Relaxed structures from a DFT study of Al on Zn's site near the interface of amorphous Al2O3 on amorphous InGaZn4O7

They can include metastable forms and reference structures, such as a clean host or a free molecule. Learned potentials proposed many of the starting structures, and made any amorphous part.

A periodic cell (Al53Ga11In11O155Zn43, charge +1), relaxed in r2SCAN:
273
Lattice="11 0 0 0 11 0 0 0 25.5228" pbc="T T T"
Zn 3.622 4.525 0.009
Al 3.717 1.473 0.122
O 8.428 7.601 0.135
O 2.24 0.518 0.246
O 5.634 4.039 0.157
Al 10.71 4.362 0.273
Zn 2.138 7.097 0.422
Zn 5.064 8.625 0.403
Ga 6.704 0.483 0.527
In 7.374 5.665 0.55
O 7.029 9.706 0.595
O 3.186 8.931 0.82
Zn 10.174 7.2 0.914
Zn 8.684 2.276 1.398
O 2.993 5.693 1.387
O 6 7.153 1.448
O 10.568 1.387 1.578
O 4.079 1.943 1.773
O 6.976 1.351 2.136
O 7.814 3.983 2.061
O 10.918 4.319 2.059
O 0.853 7.522 2.102
In 7.735 8.387 2.114
In 5.778 3.19 2.336
Zn 4.445 6.504 2.42
O 8.954 6.617 2.5
Zn 1.385 5.602 2.567
Zn 2.373 8.866 2.695
Zn 10.779 10.836 2.771
O 9.548 9.348 2.895
Ga 3.098 0.924 3.037
Zn 0.387 2.675 3.113
O 1.716 10.648 3.065
O 4.876 4.857 3.331
In 9.016 4.8 3.628
O 6.964 9.533 3.638
Zn 10.505 7.717 3.655
O 3.804 7.887 3.653
O 2.199 2.391 3.784
O 4.453 10.967 3.814
Zn 6.353 0.6 3.857
O 5.56 2.493 4.398
O 1.978 5.413 4.429
Zn 5.286 8.93 4.465
O 10.247 3.296 4.636
Ga 8.67 9.992 4.553
O 10.309 0.151 4.734
In 3.448 3.798 4.689
Zn 5.742 5.741 4.853
O 0.96 8.341 4.878
O 10.008 6.202 5.053
Zn 2.623 7.245 5.11
O 7.591 5.017 5.222
Zn 1.013 10.296 5.285
O 7.705 0.388 5.354
O 6.378 7.366 5.59
O 9.015 8.546 5.637
Zn 4.335 0.505 5.702
In 0.416 4.756 5.752
Zn 9.471 1.548 5.894
Ga 8.155 6.831 5.913
O 4.673 4.636 6.102
O 2.486 0.222 6.18
In 6.497 3.227 6.183
O 5.094 9.744 6.214
O 1.893 3.548 6.648
In 10.769 7.894 6.661
O 3.299 7.709 6.845
Zn 6.68 10.781 6.922
O 5.443 1.442 7.039
Zn 1.583 1.62 7.052
O 8.249 2.458 7.119
Zn 5.408 8.15 7.277
O 0.635 6.113 7.435
O 0.779 9.521 7.403
Zn 2.869 9.582 7.405
O 10.748 1.478 7.562
O 8.831 6.941 7.711
Zn 4.716 5.091 7.991
O 6.293 4.023 8.199
Zn 2.4 6.768 8.237
O 6.798 9.57 8.421
Zn 9.745 2.859 8.529
Ga 2.015 3.823 8.521
O 5.628 6.732 8.548
Zn 4.279 1.171 8.577
Zn 0.08 10.842 8.629
Zn 7.031 2.329 8.779
O 2.605 2.106 8.885
Zn 7.317 5.609 8.893
O 3.889 10.285 8.919
Zn 10.286 5.707 8.951
O 3.152 5.109 9.135
In 8.398 8.499 9.211
O 8.825 4.469 9.32
O 0.429 3.981 9.406
O 9.556 10.155 9.684
O 2.35 7.748 9.834
O 5.727 1.382 9.932
O 8.594 2.041 10.054
Zn 5.724 10.21 10.067
O 10.427 7.164 10.227
O 1.197 10.974 10.239
O 7.545 7.049 10.43
Zn 5.537 7.268 10.406
In 2.871 9.608 10.69
Ga 8.586 0.376 10.818
In 2.166 1.7 10.982
Ga 1.073 7.277 11.04
Ga 8.444 3.675 11.094
Zn 3.473 5.107 11.237
O 4.785 8.834 11.248
O 6.619 3.912 11.316
O 7.222 10.319 11.316
Ga 5.431 2.474 11.377
Zn 0.43 4.392 11.372
Zn 10.82 10.016 11.411
O 3.726 3.185 11.508
O 3.5 0.311 11.816
O 9.624 4.938 11.822
Zn 8.991 6.943 11.755
O 4.945 6.137 11.949
O 1.702 5.781 12.023
O 1.203 8.819 12.035
O 9.791 0.434 12.189
O 0.74 2.663 12.163
O 9.406 8.652 12.639
Zn 6.48 5.298 12.759
O 8.453 2.64 12.86
Zn 4.741 7.839 12.989
Zn 7.749 9.583 13.023
O 5.65 1.623 13.112
Ga 10.188 1.997 13.14
Al 4.135 0.532 13.417
O 8.007 6.23 13.598
Zn 0.017 8.595 13.681
Zn 9.668 5.271 13.779
O 3.003 7.533 13.862
Zn 4.308 3.277 14.04
Al 1.988 6.078 14.007
Ga 7.114 2.429 14.1
Zn 1.582 2.676 14.148
O 6.348 8.321 14.108
O 2.713 4.434 14.206
O 0.198 6.67 14.193
O 3.212 1.667 14.293
O 6.183 4.078 14.321
O 4.23 9.979 14.335
O 0.213 1.238 14.415
O 10.498 3.708 14.385
O 7.209 10.642 14.599
O 1.237 9.618 14.843
Al 2.858 8.911 14.94
Al 7.582 7.306 14.964
Al 5.792 9.758 15.252
Al 0.365 10.994 15.563
O 7.793 1.9 15.753
O 9.067 7.81 15.831
Al 8.125 0.192 15.971
Al 5.881 4.784 16.047
O 4.333 5.712 15.992
O 1.786 6.015 15.954
Al 0.143 6.722 16.025
O 9.705 10.42 15.959
O 4.58 3.269 16.14
Al 10.732 3.769 16.105
Al 2.939 4.46 16.12
O 1.473 3.263 16.244
O 6.823 6.377 16.232
O 5.312 0.167 16.551
O 10.08 5.412 16.574
O 3.179 8.392 16.588
O 6.385 8.914 16.707
O 7.377 4.157 16.987
Al 9.722 8.964 16.972
O 0.889 0.539 17.073
Al 4.824 1.802 17.08
O 0.32 8.187 17.069
O 9.831 2.862 17.253
Al 3.508 6.511 17.395
Al 1.595 2.012 17.52
Al 7.938 2.529 17.524
Al 8.521 5.386 17.529
O 7.72 0.056 17.726
Al 6.404 7.467 17.8
Al 1.908 8.634 17.829
O 3.271 1.563 17.921
O 3.032 4.753 17.907
Al 6.066 10.26 17.975
O 6.142 2.348 18.198
O 5.018 6.54 18.429
O 7.774 6.625 18.57
O 2.433 7.199 18.644
O 9.446 9.448 18.668
O 2.239 10.029 18.814
O 1.069 2.964 18.918
O 8.761 1.92 19.123
Al 10.17 3.092 19.104
O 9.163 4.604 19.102
O 5.919 8.832 19.079
Al 8.914 0.154 19.242
Al 3.326 0.355 19.206
O 5.08 0.151 19.322
Al 2.457 4.202 19.444
Al 5.727 3.136 19.701
O 3.923 3.186 20.076
O 6.435 4.729 20.076
O 1.117 5.306 20.11
Al 5.152 5.956 20.09
O 0.706 8.403 20.078
Al 9.985 8.539 20.069
Al 8.173 5.657 20.152
O 10.689 0.243 20.265
Al 2.001 6.985 20.351
Al 1.215 10.12 20.386
O 9.289 7.049 20.493
Al 4.965 8.692 20.576
O 7.739 10.805 20.578
O 2.449 0.463 20.741
O 3.523 5.662 20.681
Al 6.083 0.37 20.855
O 10.52 3.026 20.962
O 3.231 8.417 21.015
O 5.869 2.098 21.13
O 5.762 7.201 21.206
Al 0.56 4.351 21.447
Al 10.74 1.417 21.654
O 9.564 9.229 21.677
O 5.258 10.026 21.683
Al 4.21 2.682 21.808
O 8.374 5.573 22.039
O 2.179 3.744 22.059
O 1.754 6.715 22.2
Al 8.999 7.334 22.22
O 1.073 9.945 22.279
Al 8.378 10.457 22.257
Al 2.388 0.306 22.514
Al 3.243 5.425 22.529
O 9.252 1.104 22.551
O 3.952 1.199 22.757
O 4.671 4.145 22.777
Al 2.811 8.192 22.791
O 1.092 1.544 22.948
O 7.568 8.02 22.945
O 6.833 0.336 23.012
O 10.772 4.799 22.995
Al 5.885 7.305 23.062
O 4.094 6.956 23.227
O 7.527 3.376 23.344
Al 8.947 4.56 23.313
O 10.375 7.536 23.36
Al 10.646 9.377 23.372
Al 5.079 10.624 23.414
Al 7.9 1.665 23.541
O 3.25 9.952 23.581
Al 0.733 6.371 23.697
Al 1.726 3.221 23.768
Al 6.026 4.245 23.896
O 8.954 9.921 23.937
O 2.238 5.107 24.093
O 6.484 5.918 24.09
O 5.729 8.907 24.132
O 1.727 8.069 24.326
Al 7.683 8.86 24.558
O 3.138 2.826 24.77
O 0.383 10.318 24.86
O 5.091 0.487 25.112
O 0.436 2.876 25.076
O 9.07 4.604 25.113
Al 2.15 9.769 25.079
O 8.049 1.484 25.266
O 0.316 5.989 25.449
Al 0.516 1.057 25.517

A periodic cell (Al53Ga11In11O155Zn43, charge +1), relaxed in r2SCAN:
273
Lattice="11 0 0 0 11 0 0 0 25.5228" pbc="T T T"
Zn 3.432 4.426 0.011
Al 0.945 1.718 0.167
O 8.591 7.738 0.213
Al 10.58 4.625 0.353
Zn 2.232 7.059 0.45
Ga 6.639 0.458 0.548
Zn 10.527 7.881 0.544
Zn 5.085 8.659 0.459
O 6.995 9.684 0.6
In 7.555 5.844 0.663
O 3.197 8.905 0.805
Zn 8.7 2.284 1.328
O 3.005 5.63 1.421
O 6.005 7.192 1.447
O 10.809 1.529 1.617
O 4.056 1.776 1.562
O 7.723 3.923 1.955
O 6.99 1.305 2.148
O 10.831 4.434 2.119
O 0.911 7.558 2.13
In 7.783 8.425 2.144
In 5.699 3.047 2.315
Zn 4.488 6.466 2.409
O 8.641 6.522 2.534
Zn 1.362 5.647 2.584
Zn 10.839 10.84 2.636
Zn 2.43 8.86 2.684
Ga 3.162 0.904 2.93
O 9.626 9.339 2.874
O 1.765 10.649 2.996
Zn 0.413 2.727 3.179
O 4.909 4.791 3.277
In 8.955 4.763 3.603
Zn 10.552 7.698 3.606
O 3.854 7.862 3.642
O 2.27 2.401 3.698
O 7.034 9.575 3.662
O 4.476 10.95 3.786
Zn 6.387 0.57 3.888
O 5.543 2.449 4.398
O 1.986 5.431 4.432
Zn 5.347 8.903 4.448
Ga 8.752 10.033 4.551
O 10.357 0.201 4.655
O 10.244 3.318 4.658
In 3.445 3.798 4.688
Zn 5.791 5.699 4.801
O 0.989 8.374 4.874
O 9.993 6.247 4.978
Zn 2.652 7.266 5.1
O 7.606 4.964 5.245
Zn 1.074 10.342 5.151
O 7.77 0.416 5.37
O 6.406 7.342 5.534
Zn 4.344 0.486 5.674
In 0.404 4.801 5.737
O 9.031 8.597 5.667
Zn 9.491 1.568 5.893
Ga 8.188 6.847 5.87
O 4.688 4.646 6.07
O 2.49 0.223 6.155
In 6.499 3.209 6.186
O 5.16 9.745 6.182
O 1.88 3.556 6.621
In 10.795 7.949 6.641
O 3.311 7.736 6.839
Zn 6.715 10.794 6.92
O 5.445 1.434 7.023
Zn 1.588 1.618 7.04
O 8.252 2.457 7.142
Zn 5.412 8.159 7.251
O 0.629 6.146 7.406
Zn 2.832 9.597 7.417
O 0.794 9.527 7.459
O 10.753 1.49 7.555
O 8.823 6.928 7.685
Zn 4.72 5.11 7.962
O 6.285 4.03 8.194
Zn 2.402 6.787 8.223
O 6.816 9.594 8.43
Zn 9.747 2.87 8.533
Ga 2.015 3.832 8.496
O 5.633 6.749 8.524
Zn 4.288 1.181 8.564
Zn 0.069 10.865 8.638
Zn 7.042 2.35 8.793
O 2.608 2.117 8.865
Zn 7.323 5.623 8.855
Zn 10.279 5.724 8.925
O 3.892 10.296 8.905
O 3.152 5.122 9.106
In 8.419 8.501 9.18
O 8.822 4.484 9.324
O 0.431 4.007 9.387
O 9.547 10.171 9.699
O 2.363 7.751 9.831
O 5.728 1.403 9.927
O 8.605 2.059 10.076
Zn 5.735 10.223 10.066
O 10.425 7.179 10.204
O 1.2 10.998 10.241
O 7.548 7.067 10.41
Zn 5.544 7.281 10.389
In 2.874 9.624 10.678
Ga 8.578 0.389 10.834
In 2.174 1.722 10.973
Ga 1.069 7.292 11.022
Ga 8.445 3.7 11.1
Zn 3.472 5.13 11.218
O 4.786 8.844 11.236
O 6.622 3.927 11.329
Ga 5.431 2.492 11.375
Zn 0.429 4.414 11.358
Zn 10.826 10.042 11.409
O 7.197 10.368 11.352
O 3.726 3.208 11.492
Zn 8.983 6.955 11.738
O 3.511 0.331 11.799
O 9.627 4.965 11.825
O 4.947 6.153 11.939
O 1.7 5.803 12.022
O 1.196 8.83 12.02
O 0.736 2.682 12.147
O 9.789 0.443 12.205
O 9.388 8.653 12.637
Zn 6.476 5.317 12.766
O 8.459 2.672 12.887
Zn 4.737 7.856 12.98
Zn 7.735 9.588 13.033
O 5.652 1.646 13.115
Ga 10.191 2.016 13.131
Al 4.136 0.56 13.405
O 8.005 6.243 13.613
Zn 0.003 8.601 13.666
Zn 9.68 5.31 13.785
O 3.008 7.567 13.872
Zn 4.308 3.295 14.049
Al 1.997 6.112 14.011
Ga 7.11 2.447 14.114
Zn 1.574 2.722 14.141
O 6.327 8.319 14.123
O 2.724 4.471 14.221
O 0.214 6.697 14.227
O 3.199 1.7 14.263
O 6.171 4.095 14.332
O 4.223 10.014 14.324
O 0.204 1.286 14.427
O 10.54 3.758 14.378
O 7.199 10.625 14.623
O 1.215 9.644 14.801
Al 2.843 8.962 14.928
Al 7.579 7.326 14.973
Al 5.762 9.767 15.266
Al 0.361 0.015 15.54
O 7.752 1.896 15.779
O 9.037 7.87 15.853
Al 8.105 0.193 15.988
O 4.356 5.747 16.007
O 1.826 6.065 15.984
O 9.708 10.469 15.984
Al 10.743 3.796 16.102
Al 2.956 4.481 16.129
Al 5.878 4.79 16.059
Al 0.18 6.751 16.063
O 4.57 3.276 16.169
O 1.487 3.28 16.255
O 6.89 6.365 16.268
O 5.304 0.182 16.568
O 10.079 5.447 16.573
O 3.164 8.507 16.594
O 6.283 8.892 16.724
O 0.967 0.502 17.04
O 7.347 4.147 16.987
Al 9.73 9.003 16.983
Al 4.817 1.805 17.121
O 0.332 8.24 17.084
O 9.832 2.857 17.212
Al 3.478 6.556 17.392
Al 1.613 1.999 17.511
Al 7.923 2.549 17.538
Al 8.47 5.42 17.483
O 7.701 10.984 17.732
Al 6.403 7.478 17.831
Al 1.919 8.768 17.849
O 3.034 4.794 17.903
O 3.272 1.554 17.976
Al 6.029 10.247 17.993
O 6.131 2.329 18.262
O 4.998 6.581 18.445
O 7.747 6.607 18.612
O 2.406 7.287 18.625
O 9.476 9.436 18.698
O 1.062 2.956 18.903
O 9.128 4.567 19.037
O 2.19 10.109 18.96
O 8.778 1.882 19.077
Al 10.164 3.078 19.052
O 5.997 8.831 19.126
Al 8.884 0.124 19.23
Al 3.308 0.417 19.348
O 5.053 0.114 19.361
Al 2.458 4.226 19.424
Al 5.649 3.073 19.781
O 1.105 5.342 20.031
O 3.837 3.129 20.062
O 6.412 4.657 20.083
Al 8.182 5.597 20.135
Al 5.178 5.928 20.079
Al 10.005 8.488 20.082
O 0.728 8.446 20.247
O 10.69 0.254 20.335
Al 2.02 7.008 20.329
O 9.374 6.946 20.476
O 3.53 5.625 20.603
Al 5.039 8.634 20.602
Al 1.2 10.177 20.551
O 7.717 10.839 20.574
Al 6.053 0.336 20.892
O 10.466 3.061 20.904
O 2.524 0.478 20.981
O 3.305 8.356 21
O 5.661 2.014 21.228
O 5.848 7.136 21.228
Al 0.53 4.38 21.342
Al 10.669 1.475 21.665
O 9.441 9.137 21.65
O 5.267 9.981 21.715
Al 3.959 2.692 21.839
O 2.151 3.746 21.997
O 8.396 5.481 22.013
O 1.82 6.651 22.145
Al 9.03 7.258 22.197
Al 8.403 10.482 22.223
O 9.185 1.125 22.527
Al 3.254 5.379 22.456
O 0.931 10.1 22.497
O 4.635 4.143 22.676
Al 2.262 0.406 22.809
Al 2.98 8.099 22.764
O 6.829 0.262 23.024
O 0.918 1.711 22.975
O 10.848 4.703 22.98
Al 5.952 7.105 23.14
O 7.643 7.738 23.136
O 3.677 1.515 23.198
O 4.18 6.826 23.171
Al 8.941 4.506 23.326
O 10.444 7.468 23.279
O 7.516 3.325 23.389
Al 10.602 9.281 23.467
O 3.308 9.86 23.505
Al 5.162 10.367 23.483
Al 7.867 1.611 23.576
Al 1.356 3.422 23.701
Al 0.848 6.401 23.684
Al 5.921 4.071 23.881
O 8.937 9.902 23.899
O 2.249 5.069 24.047
O 5.778 8.758 24.143
O 1.959 7.874 24.248
O 6.348 5.711 24.337
Al 7.715 8.822 24.588
O 0.039 3.131 25.043
Al 2.107 9.604 25.025
O 5.089 0.339 25.058
O 9.019 4.823 25.073
Al 3.851 1.667 25.198
O 2.389 2.773 25.202
O 0.286 9.46 25.173
O 2.093 0.399 25.255
O 8.026 1.415 25.289
O 5.081 3.284 25.263
O 0.358 6.13 25.442

A periodic cell (Al53Ga11In11O155Zn43, net moment 1 μB), relaxed in r2SCAN:
273
Lattice="11 0 0 0 11 0 0 0 25.5228" pbc="T T T"
O 2.067 0.435 0.018
Al 0.539 1.34 0.108
Al 3.623 1.384 0.068
Zn 3.58 4.42 0.053
O 5.51 3.87 0.157
O 8.565 7.747 0.152
Al 10.686 4.543 0.344
Zn 2.215 7.021 0.43
Zn 5.071 8.635 0.393
Ga 6.629 0.485 0.52
Zn 10.501 7.906 0.468
O 6.99 9.715 0.574
In 7.568 5.791 0.666
O 3.189 8.923 0.79
Zn 8.62 2.282 1.396
O 2.996 5.627 1.427
O 6 7.194 1.407
O 10.542 1.417 1.587
O 3.967 1.862 1.718
O 7.776 3.944 2.047
O 6.897 1.346 2.117
O 10.899 4.398 2.108
O 0.88 7.601 2.059
In 7.747 8.424 2.122
In 5.712 3.185 2.3
Zn 4.48 6.504 2.403
O 8.672 6.543 2.509
Zn 1.363 5.671 2.593
Zn 2.388 8.889 2.676
Zn 10.778 10.842 2.777
O 9.565 9.327 2.92
O 1.711 10.67 3.011
Ga 3.08 0.937 3.086
Zn 0.365 2.752 3.175
O 4.874 4.864 3.337
In 8.931 4.794 3.648
Zn 10.519 7.676 3.553
O 3.817 7.899 3.629
O 6.98 9.578 3.646
O 2.176 2.416 3.805
O 4.446 10.965 3.821
Zn 6.349 0.619 3.866
O 5.516 2.494 4.396
O 1.953 5.458 4.449
Zn 5.286 8.959 4.458
Ga 8.676 10.01 4.584
O 10.307 0.173 4.727
O 10.198 3.325 4.672
In 3.425 3.836 4.712
Zn 5.742 5.759 4.85
O 0.955 8.375 4.836
O 9.965 6.293 5.003
Zn 2.626 7.282 5.094
O 7.571 5.021 5.283
Zn 1.014 10.322 5.281
O 7.708 0.427 5.36
O 6.371 7.399 5.566
Zn 4.349 0.556 5.697
In 0.375 4.802 5.76
O 8.962 8.636 5.778
Zn 9.458 1.587 5.888
Ga 8.147 6.869 5.91
O 4.675 4.665 6.113
O 2.492 0.264 6.157
In 6.481 3.249 6.19
O 5.085 9.773 6.219
In 10.783 7.943 6.61
O 1.887 3.586 6.65
O 3.297 7.734 6.837
Zn 6.685 10.8 6.922
Zn 1.569 1.659 7.018
O 5.449 1.465 7.055
O 8.235 2.473 7.139
Zn 5.398 8.162 7.258
O 0.612 6.168 7.431
O 0.804 9.55 7.39
Zn 2.896 9.621 7.375
O 10.745 1.493 7.562
O 8.77 6.892 7.726
Zn 4.711 5.116 7.997
O 6.279 4.037 8.226
Zn 2.388 6.798 8.228
O 6.791 9.603 8.431
Zn 9.736 2.88 8.519
Ga 2.011 3.845 8.518
O 5.622 6.76 8.544
Zn 4.271 1.194 8.575
Zn 0.079 10.856 8.618
Zn 7.024 2.336 8.779
Zn 7.329 5.628 8.849
O 2.604 2.131 8.899
Zn 10.276 5.724 8.933
O 3.887 10.307 8.921
O 3.145 5.132 9.147
In 8.392 8.501 9.16
O 8.823 4.479 9.339
O 0.43 4.007 9.412
O 9.555 10.149 9.686
O 2.367 7.747 9.847
O 5.718 1.394 9.939
O 8.597 2.047 10.063
Zn 5.726 10.227 10.068
O 10.441 7.158 10.238
O 1.192 10.98 10.239
O 7.548 7.077 10.428
Zn 5.547 7.285 10.4
In 2.87 9.62 10.679
Ga 8.588 0.377 10.813
In 2.163 1.711 10.976
Ga 1.085 7.276 11.044
Ga 8.447 3.686 11.09
Zn 3.481 5.119 11.217
O 4.784 8.848 11.25
O 6.626 3.91 11.344
O 7.207 10.358 11.341
Ga 5.435 2.48 11.383
Zn 0.429 4.406 11.366
Zn 10.819 10.005 11.393
O 3.735 3.199 11.557
Zn 8.996 6.949 11.734
O 3.489 0.322 11.821
O 9.625 4.945 11.836
O 4.95 6.146 11.947
O 1.71 5.785 12.045
O 1.204 8.82 12.041
O 9.796 0.424 12.189
O 0.74 2.671 12.166
O 9.404 8.642 12.656
Zn 6.485 5.31 12.758
O 8.463 2.644 12.876
Zn 4.738 7.848 12.977
Zn 7.751 9.582 13.017
O 5.648 1.624 13.125
Ga 10.192 1.989 13.127
Al 4.128 0.542 13.419
O 8.008 6.229 13.612
Zn 0.021 8.591 13.679
Zn 9.675 5.285 13.783
O 3.013 7.538 13.876
Zn 4.302 3.284 14.002
Al 2.002 6.083 14.007
Ga 7.115 2.432 14.1
Zn 1.577 2.692 14.14
O 6.338 8.315 14.111
O 2.719 4.442 14.226
O 0.222 6.675 14.229
O 3.204 1.674 14.3
O 6.181 4.078 14.322
O 4.227 9.989 14.333
O 0.205 1.256 14.425
O 10.525 3.732 14.388
O 7.211 10.625 14.607
O 1.237 9.625 14.84
Al 2.86 8.925 14.938
Al 7.575 7.309 14.965
Al 5.785 9.753 15.247
Al 0.367 0.001 15.556
O 7.789 1.89 15.758
O 9.038 7.828 15.848
Al 8.124 0.184 15.971
Al 5.887 4.774 16.041
O 4.35 5.709 16.006
O 1.828 6.025 15.995
O 9.712 10.429 15.965
O 4.58 3.26 16.141
Al 10.745 3.774 16.106
Al 2.965 4.442 16.13
Al 0.185 6.713 16.053
O 6.843 6.365 16.244
O 1.484 3.266 16.254
O 5.311 0.164 16.549
O 10.093 5.421 16.586
O 3.182 8.424 16.592
O 6.336 8.896 16.707
O 7.38 4.149 16.979
Al 9.727 8.968 16.969
O 0.907 0.528 17.068
Al 4.82 1.792 17.08
O 0.326 8.193 17.076
O 9.843 2.854 17.24
Al 3.491 6.502 17.394
Al 1.602 2.006 17.518
Al 7.945 2.531 17.516
Al 8.511 5.394 17.512
O 7.717 0.014 17.721
Al 6.402 7.461 17.802
Al 1.918 8.66 17.826
O 3.272 1.549 17.931
O 3.056 4.735 17.923
Al 6.053 10.248 17.971
O 6.146 2.329 18.195
O 5.005 6.56 18.439
O 7.763 6.608 18.582
O 2.414 7.208 18.637
O 9.461 9.43 18.671
O 1.078 2.944 18.922
O 2.209 10.036 18.852
O 8.761 1.904 19.098
Al 10.177 3.074 19.091
O 9.158 4.58 19.079
O 5.96 8.828 19.091
Al 8.909 0.139 19.231
Al 3.305 0.362 19.244
O 5.06 0.136 19.326
Al 2.487 4.185 19.465
Al 5.726 3.097 19.706
O 3.926 3.117 20.093
O 6.439 4.691 20.059
O 1.122 5.295 20.083
Al 8.175 5.619 20.143
Al 5.175 5.931 20.079
Al 9.984 8.501 20.063
O 0.71 8.409 20.157
O 10.65 0.249 20.263
Al 2.008 6.967 20.343
Al 1.161 10.146 20.413
O 9.325 6.99 20.475
O 3.552 5.59 20.65
Al 5.011 8.646 20.577
O 7.729 10.802 20.559
O 2.406 0.456 20.785
Al 6.075 0.343 20.852
O 10.518 3.016 20.945
O 3.28 8.349 21.009
O 5.883 2.068 21.142
O 5.822 7.159 21.203
Al 0.555 4.347 21.423
Al 10.714 1.415 21.669
O 9.507 9.185 21.651
O 5.258 9.996 21.667
Al 4.237 2.64 21.833
O 2.176 3.729 22.037
O 8.378 5.534 22.028
O 1.812 6.643 22.162
Al 9.011 7.287 22.198
Al 8.375 10.473 22.227
O 0.934 10.073 22.35
O 9.21 1.121 22.53
Al 3.274 5.343 22.509
Al 2.335 0.319 22.569
O 3.93 1.163 22.772
O 4.694 4.089 22.81
Al 2.942 8.072 22.777
O 6.809 0.314 23.001
O 1.02 1.589 23.014
O 10.793 4.759 22.993
O 7.611 7.94 23.003
Al 5.95 7.219 23.092
O 4.182 6.831 23.189
Al 8.941 4.552 23.337
O 10.422 7.489 23.289
O 7.527 3.367 23.385
Al 10.593 9.311 23.358
Al 5.053 10.568 23.397
Al 7.865 1.651 23.546
O 3.214 9.881 23.525
Al 0.805 6.351 23.681
Al 1.66 3.284 23.756
O 8.944 9.945 23.894
Al 6.023 4.213 23.995
O 2.252 5.075 24.087
O 5.722 8.869 24.093
O 6.533 5.872 24.2
O 1.901 7.884 24.263
Al 7.686 8.882 24.559
O 3.014 2.756 24.77
Al 2.096 9.604 25.032
O 5.018 0.412 25.093
O 0.411 3.044 25.137
O 9.082 4.664 25.119
O 0.276 9.635 25.075
O 8.009 1.451 25.265
O 0.322 6.119 25.433
